DFT results

| formula | space group | case | functional | remark | thermoelectric power at 300 K and a carrier density of 1e+18 cm⁻³ [μV K⁻¹] | thermoelectric power at 300 K and a carrier density of 1e+19 cm⁻³ [μV K⁻¹] | thermoelectric power at 300 K and a carrier density of 1e+20 cm⁻³ [μV K⁻¹] | thermoelectric power at 300 K and a carrier density of 1e+21 cm⁻³ [μV K⁻¹] |
|---|---|---|---|---|---|---|---|---|
| SrMgZnF6 | P-31c, #163 | hole-type charge carriers | HSE06 + spin-orbit coupling | The holes are so heavy that they may hop rather than move in bands, which the calculation assumes | 815 | 617 | 419 | 223 |
| Ba4InSbO8 | Cmmm, #65 | hole-type charge carriers | r²SCAN + spin-orbit coupling | - | 723 | 525 | 328 | 140 |
| monoclinic cobalt diantimonide | - | hole-type charge carriers | HSE06 + spin-orbit coupling | - | 8 | 9 | 17 | 23 |
| BaGaAlO4 | C2, #5 | hole-type charge carriers | HSE06 + spin-orbit coupling | - | 650 | 453 | 262 | 110 |